Computed values

At the r2SCAN+D3(BJ)-ATM level, MgZrTiO5 in Cmc21 shows an average electron effective mass of 2.47 m₀.
At the vdW-DF3-opt1 level, ordered Hf0.5Zr0.5SeTe in No. 164 (-0.5% (0001) biaxial strain) shows a N(E) within ~0.2 eV of E_F of 0.267 states/eV per atom, a strain energy of 0.525 meV atom⁻¹ and an average in-plane normal stress (+ tensile, − compressive) of -0.513 GPa.
At the HSE12s level, Sc4P3Se in No. 139 shows a N(E) within ~0.2 eV of E_F of 0.188 states/eV per atom.
At the DFT-PBEsol level, SrCaPt2Cd in Imm2 shows a Debye temperature from elastic constants of 213.7 K.
According to vdW-DF2, γ′-trinickel aluminide (-1% uniaxial deformation along [001]) has a mean atomic volume of 12.0 Å³ per atom.
According to DFT-HSE06, thallium niobate in No. 160 has a theoretical band gap E_g of 2.60 eV.
At the WC level, BaCaZnAs2 in Cmc21 shows a hole eff. mass (directional harmonic avg.) of 0.231 m₀.
At the PET-MAD-S 1.6 (machine-learned potential) level, Ag2Pt5Pd in No. 71 shows an E_form of -0.03 eV/atom.
According to DFT-HSE06, Sc2PbZrO6 in R3 has a softest optical mode frequency at q = 0 (negative if unstable) of 82.75 cm⁻¹.
At the DFT (LDA) level, ordered In0.625Ga0.375Sb in No. 160 (remark: doubtful: it includes the strain energy of another functional's geometry) shows an E_form of -0.07 eV/atom.
At the SevenNet-0 (machine-learned potential) level, CaAuCsTe2 in No. 67 (remark: without LO-TO splitting) shows a highest phonon wavenumber at q = 0 (without LO–TO splitting) of 181 cm⁻¹.
At the PET-OMAD-S (machine-learned potential) level, ordered MgSe0.5Te0.5 in No. 166 shows a bulk modulus K of 54 GPa.